Calculated properties

| Crystal | System | Method | Remark | Binding energy (positive if bound) relative to 3 separate atoms of interstitial H 6.8 Å into the 4H-SiC (Fermi level at the VBM of 4H-SiC) [eV] | Binding energy (positive if bound) relative to 3 separate atoms of interstitial H 6.8 Å into the 4H-SiC (Fermi level at mid-gap of 4H-SiC) [eV] |
|---|---|---|---|---|---|
| Si vacancy with added 3 H near the interface of SiO2 on 4H-SiC(11-20) | interface 1, 2.3 Å inside the 4H-SiC | DFT-r2SCAN | one site in one model; the defect moves or rebonds away from this site; its rebonding leaves an atom further out short of a bond; not checked against measurements | 5.14 | 11.25 |